Simulation summary

Calculations on the Rh_Si defect in 4H-SiC (on the 2b site with 4 C neighbours at a mean 1.89 Å) with HSE06 yield a distance between Rh and its nearest neighbor C in the +1 charge state of 1.95 Å, an off-centre displacement of the Rh atom at charge +1 of 0.02 Å, a distance between Rh and its nearest neighbor C in the 0 charge state of 1.99 Å, an off-centre displacement of the Rh atom at charge 0 of 0.02 Å, a distance between Rh and its nearest neighbor C in the -1 charge state of 2.00 Å and an off-centre displacement of the Rh atom at charge -1 of 0.02 Å.